Calculated properties

wurtzite AlN co-doped with Ca (12.5% of cation sites) and Zr (12.5% of cation sites), zero stress, single Al36Ca6Zr6N48 SQS, monodomain state
functional: LDA
remark: not checked against measurements
elastic constant C11: 293 GPa
elastic constant C12: 144 GPa
elastic constant C13: 123 GPa
elastic constant C33: 224 GPa
elastic constant C44: 89 GPa

CuCl + H2O → CuH(OH)Cl (gas phase, oxidative addition)
functional: PBE0-D3(BJ)//ωB97X-D3(BJ)
remark: the same calculation in ωB97M-V missed its lab check on activation energies
Δ‡H at 298 K (triplet PES, referenced to separated reactants): 261.7 kJ mol⁻¹

gas-phase dissociative ionization e⁻ + SnMe3 → SnMe2 + CH3⁺ + 2 e⁻
functional: r²SCAN-D4//ωB97X-D3(BJ)
remark: not checked against measurements
reaction threshold energy from thermochemistry at 0 K: 11.76 eV

MoO2F2* dissociation to MoOF2* + O* on H/Mo(110) with 10.7 H atoms/nm², 1.12 nm² surface supercell
functional: rev-vdW-DF2
remark: this method missed its lab check on clean surfaces' barriers; only an estimate, as no saddle converged
forward barrier E_a,fwd, referenced to the adsorbed reactant: 0.42 eV
transition-state energy referenced to the vapour-phase reactant: -3.15 eV

ZrN (Fm-3m), interstitial F, under 1 bar of F2, if no compound forms
functional: r²SCAN+rVV10 on rescaled r²SCAN geometries
remark: not checked against measurements
log10 of the fluorine solubility (atoms per host atom) at 400 °C: -2.7
log10 of the fluorine solubility (atoms per host atom) at 800 °C: -3.5

wurtzite aluminum nitride, substitutional Ru on the Al site, μ_tot(q = -1) = 2 μB, μ_tot(q = -2) = 3 μB
functional: HSE06
remark: the spin is unsure; a lower electronic state was found; such values missed their lab check
Franck–Condon relaxation energy in charge state -1 after a vertical transition from charge state -2: 1.05 eV
Huang–Rhys factor for lattice relaxation after the charge-state change -2 → -1, evaluated in charge state -1: 50
effective phonon energy ħΩ in charge state -1, along the -1/-2 configuration coordinate: 17 meV
Franck–Condon relaxation energy in charge state -2 after a vertical transition from charge state -1: 1.08 eV
Huang–Rhys factor for lattice relaxation after the charge-state change -1 → -2, evaluated in charge state -2: 49
effective phonon energy ħΩ in charge state -2, along the -1/-2 configuration coordinate: 19 meV

SiH3(NMe2) adsorbed on amorphous Si2N2O with 1.7 NH2, 3.4 OH and 3.4 NH per nm², associative (non-dissociative) adsorption at 0.85 nm⁻²
functional: HSE06-D3//r²SCAN+rVV10
remark: not checked against measurements; one small patch, and a learned potential made the glass; the surface is metastable, as it has a lower form
adsorbate binding energy E_b (more negative = stronger binding): -0.68 eV

CoCl2 (10-14), reaction Co(CO)* + CO(g) → Co(CO)2* at a top Co atom (originally bonded to 5 Cl), surface unit cell of 1.49 nm²
functional: HSE06-D3(BJ)//r²SCAN+rVV10
remark: not checked against measurements; another spin state is close in energy
ligand uptake energy (negative = exothermic): 0.71 eV

loss of one La atom from La(SH) to give SH in the gas phase
functional: r²SCAN-D4//ωB97X-D3(BJ)
remark: not checked against measurements; an atom's spin-orbit lowering may be too small
0 K bond dissociation energy: 3.78 eV

wurtzite CoO(0001) with 5.7 bridging OH per nm² (a model of cobalt's native oxide), tricarbonyl(trimethylenemethane)ruthenium adsorbed on a full inhibitor layer of acetic acid (bound by AcOH + OH* → C2H3O2* + H2O; 5.7 per nm²), 1.40 nm² cell, gas at 10 Pa
functional: transition-state theory on optB88-vdW//r²SCAN+rVV10
remark: not checked against measurements; this method nearly closes the oxide's gap; with estimated vibrations
log10 θ_eq of the intact molecule at 250 °C, neglecting reactions: -9.1

gas-phase reaction CH3CHCCCH2 → CH2CCCCH2 + H2
functional: ωB97M-V//PBE0-D3(BJ)
remark: not checked against measurements
Δ_rH(298 K): 163.5 kJ mol⁻¹

In0.25Ga0.75N (10-10) surface, otherwise clean, reaction H* + H* → H2(g) (recombinative desorption) at two bonded surface atoms (Ga-H and N-H), surface cell area 1.39 nm²
functional: rev-vdW-DF2//r²SCAN+rVV10
remark: not checked against measurements; one random arrangement of the alloy
reaction energy including product desorption: 1.69 eV
reaction energy to the adsorbed products, before desorption: 1.59 eV
product desorption energy: 0.09 eV

Ir(111) surface with a 1/4 ML (2×2) oxygen overlayer in fcc hollow sites, O atom (in C5MoO5; bonded to C; O-C 1.13 Å) of reacted Mo(CO)6 (split into C5MoO5 (on Ir and O) and CO (on Ir)), surface concentration Γ = 0.98 nm⁻²
functional: r²SCAN on r²SCAN+rVV10 geometries
remark: other products may be lower; a charge-transfer final state, so the main line may lie higher
Bader charge of O with the core hole (hole charge included): -0.70 e
extra electrons in the adsorbate's Bader volumes with the core hole relative to the ground state (overestimate of charge transfer): 0.96

α-cristobalite SiO2(101) with 4.9 single silanols per nm², reaction O-Hf(NEt2)3* → O-HfH(NEt2)2* + EtN=CHMe (β-hydride elimination; following O-H* + Hf(NEt2)4 → O-Hf(NEt2)3* + HNEt2; the grafted Hf is bonded to one O and one OH of the surface), 1.63 nm² cell
functional: rev-vdW-DF2//r²SCAN+rVV10
remark: not checked against measurements
reaction energy to separated products at the most favourable site found: 1.94 eV

amorphous Al2O3 with 7.2 OH per nm², reaction O-H* + CoCp(CO)2 → O-Co(CO)2* + CpH (CoCp(CO)2 = dicarbonyl(cyclopentadienyl)cobalt), 1.11 nm² cell
functional: rev-vdW-DF2//r²SCAN+rVV10
remark: r2SCAN+rVV10 missed its lab check on barriers; includes a surface proton's move; one patch of a glass that a learned potential made; the slab has a lower form
E_a from the adsorbed state: 1.47 eV

bare (0001) face of ruthenium, reaction AlMe2(OiPr) → AlMe(OiPr)* + Me* (AlMe2(OiPr) = isopropoxodimethylaluminium) at a full inhibitor layer of acetic acid (bound by AcOH → C2H3O2* + ½ H2; 7.6 per nm²), 1.57 nm² surface unit cell
functional: r²SCAN+rVV10
remark: not checked against measurements; from a constrained structure, not a true saddle
E_TS relative to the separated reactants: 3.29 eV
E_a from the adsorbed state: 4.38 eV